a-In-Ga-O (cation ratio In:Ga = 1:2), Ga atom (bonded to 4 O; 3.84 Å from the defect) at an O vacancy with one H 3.4 Å away (charge +1; as H on metal; the missing O was bonded to 1 In and 3 Ga; the metals nearest to the vacant site are Ga at 1.8 Å, Ga at 2.0 Å, Ga at 2.2 Å, In at 2.7 Å and Ga at 3.3 Å) by DFT (r2SCAN) (remark: not checked against measurements; a learned potential made the glass; without the cell's charged background, about 0.2 eV higher per unit of positive charge; with the core hole its sign may differ) -> ΔEB(Ga 1s, initial state) with respect to the pristine-film Ga average 0.11 eV, initial-state Ga 1s core-level binding energy shift relative to the same atom in the defect-free structure 0.02 eV
monoclinic gallium(III) oxide, Mg–Ge defect pair (Mg_Ga–Ge_Ga), in its lowest form at each charge by HSEsol (remark: the supercell may bias an open shell's anisotropy; not checked against measurements) -> strain derivative of the defect formation energy, dE_f/dε, for biaxial tension in the (001) plane, q = +1, EF at the VBM -125 meV/%, formation energy strain slope, uniaxial tension ∥ [100], q = +1, EF − E_VBM = 0 -62 meV/%